According to HSE06, a nitrogen dopant on an oxygen site in cubic Sc2O3 (#206) (net spin 1 μB at charge +2 and 0 μB at charge +1) (remark: such barriers missed their lab check, and real ones can be far lower) has an electron capture barrier Eb (classical, CCD, initial charge state q = +2) of 1.55 eV, an activation barrier for capture of an electron at charge +2, Marcus model of 1.17 eV, an Eb,p (classical, CC diagram, q = +1 before capture) of 0.05 eV and a Marcus barrier for hole capture in charge state +1 of 0.05 eV.

According to harmonic transition-state theory on optB88-vdW//rev-vdW-DF2, the reaction Mo(CH2CHCH2)Cp(CO)2* → Mo(CH2CHCH2)(CO)2* + (Cp)* on Mo(321) precovered with 10.8 O per nm² (1.67 nm² cell) (remark: the same calculation in rev-vdW-DF2 missed its lab check on clean surfaces' barriers; the barrier may be far too high, as the path may not begin at the reactant's lowest pose; the layer rearranges into a higher form than its reference, and a lower one may exist; the path may rise further; any barrier to entering the layer is left out; only an estimate, as no saddle converged; may be too fast, as any rise to the separated fragments isn't counted) has a log10(sr) at 300 °C, with sr the reactive sticking coefficient without blocking by the layer of -11.9.

At the r²SCAN level, an O atom (bonded to 2 In and 2 Ga; to 2 In and 1 Ga without the defect; 2.81 Å from the defect) at an O vacancy with one H 2.5 Å away (charge -1; as H on metal; the missing O was bonded to 2 Ga and 1 Zn; the metals nearest to the vacant site are Ga at 1.4 Å, Zn at 1.6 Å, Ga at 2.9 Å, Ga at 3.4 Å and Zn at 3.4 Å) in amorphous 2:3:1 indium-gallium-zinc oxide (remark: not checked against measurements; a learned potential made the glass; metals trap two of the electrons, and in HSE06 such forms are almost never as stable as charge +1; without the cell's charged background, about 0.2 eV higher per unit of positive charge; with the core hole its sign may differ) shows an initial-state O 1s core-level shift (CLS) from the mean O binding energy in the defect-free film of -0.03 eV and an initial-state O 1s core-level binding energy shift relative to the same atom in the defect-free structure of 0.15 eV.

At the r2SCAN+rVV10 level, one H2 molecule in ZnSnO3 with an amorphous structure (at one cell's lowest site, centred 2.29 Å from the nearest atom of the undisturbed glass, closest contact H to O 2.16 Å, at rest) (remark: a learned potential made the glass; for the intact gas, which may also react with the glass; a lower site may be missing) shows a total Bader charge of the molecule of -0.02 e, an intramolecular bond length of 0.747 Å, a max. atomic displ. (host atoms) of 0.21 Å and a glass strain energy of 0.10 eV.

According to B2GP-PLYP-D3(BJ)//ωB97X-D3(BJ), the gas-phase ion-pair formation e⁻ + SbCl2(OiPr) → SbCl2⁻ + OiPr⁺ (rearranged) + e⁻ (remark: not checked against measurements; a ground state's spin is unsure) has a thermodynamic energy threshold E_thr at 0 K of 7.04 eV.

According to HSE06 ΔSCF on r2SCAN+rVV10 geometries, a Co atom (bonded to 7 C) of intact adsorbed CoCp(CO)2 on bare MgO (100) substrate (coverage 0.71 per nm²) (remark: its lab check passed, but had no case like this; its calibration, in a metal, may not carry over; less sure, as electrons probably drifted into a level that the hole pulls down; less sure for a transition metal in a compound) has a Co 2p3/2 core-level binding energy (CLBE, from the surface's pre-adsorption vacuum level, aligned to one measured peak) of 786.19 eV.

At the rev-vdW-DF2 on r2SCAN+rVV10 geometries level, the reaction Si-H + NH3 → Si-NH2 + H2 of one molecule with one Si-H bond in silicon-rich hydrogenated amorphous silicon nitride (SiN:H) with 13% H (modelled as Si52N56H16) (at one 1.48 Å bond picked as typical, with the attacked Si bonded to H at 1.48, N at 1.75, N at 1.77 and Si at 2.41 Å, and the leaving H to 1 Si) (remark: not checked against measurements; the glass is a bond-switching model; other bonds change too) shows an energy of the pre-reaction complex relative to the gas-phase molecule and the bare glass of -0.51 eV.

According to rev-vdW-DF2, B(ads) on the (Ni,Si)-terminated (010) face of NiSi (axes b < a < c, 1.7 B atoms/nm², most stable site) has a height of the boron atom over the uppermost atoms of the pristine surface of 0.56 Å, a closest boron–silicon contact distance of 1.93 Å, a closest boron–nickel contact distance of 1.96 Å and a Bader charge on B of -0.97 e.

According to r²SCAN, cleavage fracture on a (0001) plane decorated with Al_Ru substitutional defects in Ru (#194) (15.79 Al per nm² or 1 per primitive cell of the plane, neutral cell, cut between atomic planes 2.13 Å apart) (remark: this method missed its lab check) has a relaxed ΔW_sep per Al atom (bulk-to-surface E_seg, negative if embrittling) of -0.22 eV and a relative change in relaxed cleavage energy compared with the pristine crystal of -9.7 %.

At the r2SCAN+rVV10//rev-vdW-DF2 level, the reaction AlH(CH3)2* → AlH(CH3)* + CH3* on Al/Sc-terminated Al3Sc(111) precovered with 10.3 Sc per nm² (1.16 nm² cell) (remark: the same calculation in rev-vdW-DF2 missed its lab check on clean surfaces' barriers; the program warned about an electronic state; further bonds break past the saddle) shows an apparent activation energy relative to the gas-phase reactant of -2.63 eV.

According to PBE0-D3(BJ)//ωB97X-D3(BJ), the gas-phase ligand exchange CuCl + Si(CH3)3(N(CH3)2) → Cu(N(CH3)2) + SiCl(CH3)3 (remark: not checked against measurements) has a 298 K reaction enthalpy of 87.1 kJ mol⁻¹.

At the HSE06 level, an interfacial In dangling bond backed by two P and one O, with H added, in Al2O3 on In-terminated InP(001) (0.3 Å into the InP from interface 2, the lower cation-terminated (001) face of InP against Al2O3) (remark: one site in one model; shallow levels aren't counted; a lower structure may be missing; a form with H as a separate proton is probably lower) shows an equilibrium defect charge state across the full band gap of InP of 0.00 e.

According to HSE06-D3(BJ)//r2SCAN+rVV10 with a CCSD(T) cluster correction, the etch step (*N)SiCl3 + HCl(g) + H2O(g) → *NH + H2O(g) + SiCl4(g) (HCl breaking the last Si-N back bond, with H2O as the proton's relay; once the site has reacted with 2 HCl) on β-Si3N4(0001) with 6.0 Cl and 6.0 NH per nm² (1.50 nm² cell) (remark: not checked against measurements; includes the strain of a crowded layer) has an energy of co-adsorption of both molecules prior to reaction (exothermic negative) of -0.56 eV, a ΔE_rxn with reactants and products at infinite separation of -0.87 eV, an energy change on forming the adsorbed products from the separated reactants of -1.72 eV and an energy required to desorb both gaseous products of 0.85 eV.

At the r2SCAN+rVV10 level, a surface O atom (bonded to Y, and to Ti of the adsorbate; 0.7 Å above the adsorbate-free surface's top heavy atom) beside the adsorbed product of the step O-H* + Ti(NMe2)4 → O-Ti(NMe2)3* + HNMe2 on OH-terminated bixbyite Y2O3(111) with a bridging OH density of 3.1 nm⁻² (coverage 0.52 per nm²) (remark: the product may have lower forms) shows an interatomic distance between bonded O and Y atoms of 2.30 Å and an O–Ti bond length to the adsorbate of 1.71 Å.

According to r2SCAN molecular dynamics, the recoil ejection of HfCl4 from the surface of reconstructed m-HfO2(001) (initially bare) with 5.7 per nm² of O→2 Cl substitutions (kick along the outward normal to the group HfCl4 as a whole with ligands that it shared with its neighbours, which has 1 Hf-O and 2 Cl-Hf bonds to the surface and whose Hf lies 1.98 Å below the highest atom, 1.06 nm² cell at 0 K, one trajectory after a recoil of 3.703 eV) (remark: may be off, as the trajectory didn't conserve energy well) has a potential energy gain after 38.04 fs of 0.90 eV, a potential energy gain after 83.04 fs of 1.78 eV, a potential energy gain after 152.04 fs of 2.45 eV, a potential energy gain after 233.04 fs of 2.54 eV, a potential energy gain after 320.03 fs of 2.67 eV and a potential energy gain after 407.03 fs of 2.78 eV.

At the DD-PBE0 on HSE06 geometries level, a gold–indium defect pair (Au(Si)–In(Si)) in Si (charge +1, spin 1/2, about Cs symmetry, nucleus: In with 3 Si at 2.54 to 2.55 Å and 1 Au at 2.73 Å, part of the defect, 4.03 Å from the atom with the most spin) shows a Voronoi spin population of the atom of 0.014 electrons.